Computed values

fcc actinium, substitutional Cs dopant, doped with 6.25% cesium / r2SCAN meta-GGA / a-axis length 5.742 angstrom / mean dopant-site bond length (CN = 12) 4.208 angstrom / relative change in volume per atom 2.563 %
CaZn2Si2 (100) in Imm2, 8.2 Å thick film / SevenNet-0 (machine-learned potential) / surface energy σ 0.5 J/m2
Ca2I3Br in C2/m / r2SCAN meta-GGA / energy relative to the composition-weighted average of CaBr2 and CaI2 in their Pnnm forms 8.663 meV atom⁻¹
lead(II) sulfide (10-10) in P63mc, 10.7 Å thick film / DFT (PBE) / surface energy σ 0.3 J/m2